Simulation summary

r²SCAN gives a (110)-oriented surface of monoclinic niobium diphosphide (C2/m) (9.0 Å film) an E$_{surf}$ of 1.6 J m⁻².
HSE predicts that monoclinic SrMgZnCuSi$_2$ (C2/m) has a ΔH$_f$ of -0.3 eV atom⁻¹.
DD-r²SCANH predicts that a cadmium atom occupying an aluminum lattice site ($\mathrm{Cd_{Al}}$) (site 6 of 8) in trigonal Al$_8$AsSb$_7$ (P3m1) (1 in 32) (remark: doubtful) has a calculated max. energy gap near E$_F$ of 0.716 eV, a net μ$_{spin}$ per cell of 0.000 Bohr magnetons and a maximum atom-resolved spin moment of 0.000 Bohr magnetons.
r²SCAN gives Ga4BP5 (R3m) a harmonic mean of the directional hole effective masses of 0.233 m_e.
HSE predicts that hexagonal RuIr$_3$Co$_3$ (P6$_3$/m) has a mean density of states in a window of roughly ±0.4 eV centred on E$_F$ of 0.487 states/eV per atom, a degree of spin polarisation around E$_F$ of 3.41 % and a maximum atom-resolved spin moment of 2.236 Bohr magnetons.
r²SCAN+rVV10 predicts that Te substituting for Br in PtBr2I2 (C2/m) (1 in 10) has a ΔE$_{sub}$ of 1.4 eV.
SCAN+rVV10 predicts that a phosphorus atom occupying a selenium lattice site ($\mathrm{P_{Se}}$) (site 5 of 5) in trigonal Ta$_2$Pt$_2$Se$_5$Te$_3$ (P3m1) (1 in 20) has a ΔE$_{sub}$ of 0.4 eV.
r²SCAN gives a gallium atom occupying a cadmium lattice site ($\mathrm{Ga_{Cd}}$) (site 4 of 4) in monoclinic Cd$_4$HgSeTe$_4$ (Cm) (1 in 12) (remark: doubtful) a ΔE$_{sub}$ of 1.0 eV.
rVV10 gives an antimony atom occupying a selenium lattice site ($\mathrm{Sb_{Se}}$) (site 3 of 4) in monoclinic Hf$_5$S$_4$Se$_4$Te$_2$ (Cm) (1 in 8) a ΔE$_{sub}$ of 2.3 eV.
HSE predicts that ZrTi3Zn8 (P3m1) has a mean density of states in a window of roughly ±0.4 eV centred on E$_F$ of 0.341 states/eV per atom, a degree of spin polarisation around E$_F$ of -8.27 % and a maximum atom-resolved spin moment of 1.541 Bohr magnetons.
When MgSe (Fm-3m) is measured, a = 5.45 Å (rock-salt, 298 K). r²SCAN predicts that rock-salt magnesium selenide (Fm$\bar{3}$m) has a unit-cell edge length a of 5.464 Å.
GGA-PBEsol predicts that the (11-20) surface of Cd2Zn3S2Te3 (R3m) (8.4 Å film) has a CBM depth below vacuum of 3.9 eV.